With r²SCAN+rVV10, we obtain for a single Zr atom adsorbed on Cu(110) (remark: this method missed its lab check on barriers; the adatom is metastable, as it's lower once it enters or rearranges the surface) a lowest hopping diffusion barrier of 0.067 eV, a second-lowest directional hopping barrier for surface diffusion of 1.822 eV and an E_exch, barrier for swapping with a top-layer atom of 0.071 eV.

Calculations on a single Ga atom adsorbed on Pd(111) with DFT (PBEsol) (remark: the same calculation in r2SCAN+rVV10 missed its lab check on barriers) yield a lowest hopping diffusion barrier of 0.168 eV.